With PBE+D3(BJ), we obtain for Sn2S3Se (space group Pmc21) (+2% uniaxial strain along [010], other dimensions held) an average distance from each atom to its closest neighbor of 2.614 Å, a shortest center-to-vertex distance in the S coordination polyhedron of 2.590 Å and a largest S–ligand distance in the first coordination shell of 2.629 Å. With GGA-PBE, we obtain for CdZnS2 (space group R3m) (+3.38% shear strain between [11-20] and [1-100]) an average distance from each atom to its closest neighbor of 2.405 Å, a shortest center-to-vertex distance in the Zn coordination polyhedron of 2.345 Å and a largest Zn–ligand distance in the first coordination shell of 2.442 Å. With r²SCAN, we obtain for ZrTi2N3 (space group Immm) (+1% (001) biaxial strain, out-of-plane dimension fixed) an average distance from each atom to its closest neighbor of 2.152 Å, a shortest center-to-vertex distance in the Zr coordination polyhedron of 2.213 Å and a largest Zr–ligand distance in the first coordination shell of 2.246 Å. Calculations on WO3 (space group Pm-3m) (+1.5% biaxial strain in the (110) plane, other dimensions held) with GGA-PBEsol yield an average distance from each atom to its closest neighbor of 1.918 Å, a shortest center-to-vertex distance in the W coordination polyhedron of 1.915 Å and a largest W–ligand distance in the first coordination shell of 1.929 Å.